Computed values

When the reaction TiCl4 → TiCl3* + Cl* (dissociative adsorption) on bare Au(111) surface (periodic surface cell, 1.16 nm²) is calculated with r²SCAN+rVV10, the QTAIM (Bader) charge of the reacting Ti atom at the transition state is 1.92 e and the QTAIM (Bader) charge of the reacting Cl atom at the transition state is -0.47 e.